Calculated properties

Crystal & System & Theory & Remark & Shortest bond from adsorbate Pd to surface Cu [Å] \\
\hline
(allyl)(cyclopentadienyl)palladium adsorbed on bare Cu(111) & coverage 1.14 per nm², intact & rev-vdW-DF2 & partly dissociated, with a bond stretched by over 18% & 2.49 \\